Computed values

Compound & Symmetry & System & Functional & DOS within ~0.2 eV of EF [states/eV per atom] & Average vF [10⁵ m/s] & Spin polarisation near the Fermi level [%] & Highest spin moment of any atom [μB] & Energy relative to the unstrained structure [meV/atom] & Direction-averaged in-plane stress σip (positive for tension) [GPa] \\
\hline
Heusler Co2FeGe & Fm-3m, cubic & (001) plane strained biaxially by +1% & DFT-r2SCAN & 0.155 & 9.756 & 95.48 & 3.106 & 1.918 & 2.784 \\